Simulation summary

Within DFT-PBEsol, the (100) facet of PbSnSe2 (No. 129) (slab thickness = 4.4 Å) is found to have a surface energy of 0.25 J/m².
Within PET-MAD-S 1.6 (machine-learned potential), the (10-10) surface of BaMg2 (P63/mmc) (17.0 Å film) is found to have a surface energy of 0.48 J/m².
CsTiSe2 (No. 15) was studied in hybrid DFT (HSE06), where its Debye temperature derived from elastic moduli equals 130.6 K.
Within rVV10, a nanosheet of Sn2NiF6 (No. 147) (2-layer slab) is found to have a largest atomic spin magnetic moment of 1.674 μ_B.
Within PET-OMat-S (machine-learned potential), Mn substituting for W in Nb6WRh (Pm-3) (1 in 4) is found to have a ΔE_sub of -0.11 eV.
Within hybrid DFT (HSE06), a (110)-cut slab of Hf2Pt3Pd (thickness ~7 Å, Au replacing the outermost Pd atoms) (remark: doubtful) is found to have an electronic density of states near the Fermi level (within about 0.2 eV) of 0.350 states/eV per atom.
Within DFT (r2SCAN), a neutral O vacancy (site 4 of 4) in MgMn2P2O8F2 (P-1) (30-atom cell) is found to have a total magnetization of the cell of 0.000 μ_B and a largest atomic spin magnetic moment of 3.635 μ_B.
Within DFT-PBEsol, a (110) film of Co2GaAl (about 8 Å thick, with Mn for the outermost Al) is found to have a WF of 4.89 eV.
A neutral vacancy on the Ga sublattice (8-fold site) in FeCo4Ga3 (No. 123) (supercell size: 32 atoms) was studied in PBEsol+DMFT, where its largest persistent d-electron local moment in the paramagnet equals 2.588 μ_B and its max. instantaneous d moment equals 2.798 μ_B.
Within DFT-PBEsol, the (11-20) surface of CsSnSb (P63mc) (9.0 Å film) is found to have a surface energy of 0.36 J/m².
Within hybrid DFT (HSE06), the (001) facet of V2MoAu (No. 129) (slab thickness = 12.3 Å) (remark: doubtful: it includes the strain energy of another functional's geometry) is found to have a surface energy of 1.29 J/m².
Sc2CuAl (No. 123) was studied in DFT (LDA), where its electronic density of states near the Fermi level (within about 0.4 eV) equals 0.736 states/eV per atom, its G_H equals 48.96 GPa, its Young's modulus (Voigt–Reuss–Hill average) equals 125.3 GPa, its elastic stiffness coefficient c11 equals 135.7 GPa, its elastic stiffness coefficient c12 equals 65.73 GPa and its elastic stiffness coefficient c13 equals 81.35 GPa.
Within r2SCAN+D3(BJ), a nanosheet of ordered GaTe0.375Se0.625 (No. 8) (number of layers: 1) is found to have a ΔH_f of -0.50 eV/atom.
Within DFT (r2SCAN), a neutral vacancy on the In sublattice (6-fold site) in MgSnIn4Se8 (No. 160) (supercell size: 28 atoms) is found to have an average outward displacement of the defect's nearest neighbors of -0.053 angstrom and a largest atomic shift in the host crystal of 0.318 angstrom.
Within r2SCAN+D3(BJ), Al substituting for Ge in Ti3Ir2Ge3 (P-62m) (1 in 9) is found to have a ΔE_sub of 0.02 eV.
Within hybrid DFT (HSE06), a neutral vacancy on the S sublattice (next to 3 Sn) in Sn2PtS2Se4 (No. 156) (36-atom supercell, referenced to the pure elements) (remark: doubtful: it includes the strain energy of another functional's geometry) is found to have a formation energy E_f of 1.49 eV.
TiAg2F8 (No. 164) was studied in DFT (r2SCAN), where its volume equals 13.9 A^3/atom.
Within MACE-MPA-0 (machine-learned potential), the (110) facet of CaPtPdIn (No. 216) (slab thickness = 4.7 Å) is found to have a surface energy of 0.58 J/m².
Within WC, the (001) surface of VNbO4 (I41/a) (12.6 Å film) (remark: doubtful: it includes the strain energy of another functional's geometry) is found to have a surface energy of 0.55 J/m².
Al replacing Ge in ordered Hf0.5Ti4.5Ge3 (No. 149) (1-in-12 replacement) was studied in SOGGA (remark: doubtful: it includes the strain energy of another functional's geometry), where its ΔE_sub equals 1.37 eV.
Cl replacing O in BaMnCO3F2 (No. 176) (1-in-18 replacement) was studied in mBEEF (remark: doubtful: it includes the strain energy of another functional's geometry), where its ΔE_sub equals 4.76 eV.
Within hybrid DFT (HSE06), Nb4B2SnGe (P-6m2) (remark: doubtful: it includes the strain energy of another functional's geometry) is found to have a ΔH_f of -0.59 eV/atom.
A neutral As-on-Zr antisite defect in Zr2CuAs4 (No. 115) (supercell size: 28 atoms) was studied in DFT (r2SCAN), where its electronic density of states near the Fermi level (within about 0.4 eV) equals 0.245 states/eV per atom.
Within hybrid DFT (HSE06), Cu2CdSnTe4 (No. 121) (remark: doubtful) is found to have a calculated largest spacing between adjacent energy levels near the Fermi level of 0.685 eV.